{"compound": "H-decorated O vacancy near the interface of amorphous Al2O3 on amorphous SiO2", "system": "1.2 Å deep in a-Al2O3, measured from interface 2", "method": "HSE06", "remark": "one site in one model; not checked against measurements", "E_bind (> 0 if bound) relative to interstitial H 4.3 Å into amorphous SiO2, EF at CBM (a-Al2O3) [eV]": 0.95}